Sr2AlNbO6 (Fm-3m) by r²SCAN+rVV10 => maximum acousto-optical figure of merit n⁶p²/(ρv³) for longitudinal sound waves 0.14 10⁻¹⁵ s³/kg, largest Brillouin scattering figure of merit n⁷p²/ρv 14.0 10⁻⁹ m² s/kg, orientation-averaged dn/dp 0.15 10⁻³ per GPa, maximum stress-optic coefficient 2.10 per TPa